Calculated properties

compound, symmetry, functional, valence spin splitting [meV], valence spin splitting coefficient α [eV Å], conduction spin splitting [meV], conduction spin splitting coefficient α [eV Å]
Na₄Rh₃IrS₈, "R3̄m, #166", r²SCAN + spin-orbit coupling, 0.00, 0.00, 0.00, 0.00
C₁₆H₁₃ClO₃S, "P1̄, #2", r²SCAN + spin-orbit coupling, 0.00, 0.00, 0.00, 0.00
K₂O₂, "Immm, #71", r²SCAN + spin-orbit coupling, 0.00, 0.00, 0.00, 0.00
C₅H₇Cl₂NO₂, "P2₁/c, #14", r²SCAN + spin-orbit coupling, 0.00, 0.00, 0.00, 0.00